Calculated properties

Compound  Symmetry  Theory  θ_D from elastic constants [K]
MoW₂RuC₄  No. 25  GGA-PBEsol  683.4
B₃PAsSb  No. 44  PET-OMAD-S (machine-learned potential)  589.8